Simulation summary

With r2SCAN, we obtain for V_O–F complex near the a-SiO$_2$/a-InGaZnO$_4$ interface (1.2 Å from interface 2 on the amorphous InGaZnO$_4$ side) (remark: one site in one model; includes a wider rearrangement of the stack; a lower structure may be missing; not checked against measurements) a binding energy (positive if bound) relative to interstitial F 5.1 Å into the amorphous InGaZnO$_4$, Fermi level at the VBM of amorphous InGaZnO$_4$ of 2.27 eV.